{"formula": "Li4TiO4", "sg": "Cmcm", "xc": "r2SCAN", "atomic volume [Å3/atom]": 9.9}
{"formula": "double perovskite Ba2CdWO6", "sg": "Fm-3m", "xc": "HSE06", "computed band-gap energy [eV]": 4.63}